First-principles data

Si6C5Ge (P1, No. 1), neutral vacant Si site (site 4 of 6), 24-atom supercell, elemental reference states
functional: GGA-PBEsol
formation energy: 0.97 eV

Zr6CO (P312)
functional: GGA-PBEsol
V/N: 18.0 Å³ per atom

MnP-type nickel monosilicide, (001) face, 10.9 Å thick layer
functional: vdW-DF-C09
remark: doubtful: it includes the strain energy of another functional's geometry
specific surface energy: 2.50 J/m^2

Sc2O3 (P-3m1), (0001) surface, 16.7 Å film
functional: GGA-PBEsol
electron affinity χ: 3.26 eV

MgO, (110) film, about 10 Å thick
functional: r2SCAN meta-GGA
electron affinity χ: 2.27 eV

ZrNbCN (R3m, No. 160), (11-20) face, 8.0 Å thick layer
functional: GGA-PBEsol
remark: doubtful
DOS within ~0.2 eV of E_F: 0.403 states/eV per atom

RhNi5Al6 (P4/mmm)
functional: DFT-LDA
DOS within ~0.4 eV of E_F: 0.403 states/eV per atom

Fe3Pt, (111)-oriented slab, ≈11-Å-thick layer
functional: DFT-LDA
DOS within ~0.2 eV of E_F: 1.448 states/eV per atom
spin polarization P close to the Fermi level: -20.31 %
largest local magnetic moment (spin contribution): 2.646 μB

AuAg3 (Pmmn), (001) surface, 14.9 Å film
functional: GGA-PBE
workfunction: 4.53 eV

Cs2TiCl3Br3 (R3m, No. 160), (11-20) face, 7.4 Å thick layer
functional: GGA-PBEsol
electron affinity χ: 4.60 eV

CdS (P63/mmc), (11-20) surface, 7.6 Å film
functional: HSEsol
calculated E_gap: 2.53 eV
experiment: bulk CdS (β): band gap 2.5 eV (single crystal)

ordered AlSe0.5S0.5 (P-6m2, No. 187), neutral Al-on-S antisite defect, 32-atom supercell, elemental reference states
functional: MACE-MPA-0+D3(BJ) (machine-learned potential)
formation energy: 3.81 eV